Calculated properties

Formula & Symmetry & Case & Theory & Calculated band gap [eV] & measured \\
\hline
monoclinic GeS2 (germanium disulfide) & P21/c & at the lattice parameters of SiS2 & HSE06+D3(BJ) & 3.08 & unstrained GeS2 (amorphous): optical gap = 3.15 eV \\
tetragonal K2CaCdP2 (potassium calcium cadmium phosphide) & P-4m2 & - & r2SCAN+rVV10 & 1.35 & - \\
Mg2CdZnSe4 & R3m & - & MGGAC & 1.36 & - \\
rhombohedral NaRuF6 (sodium ruthenium fluoride) & R-3 & biaxial ε_∥ = +0.5%, (0001) plane & r2SCANh & 3.25 & - \\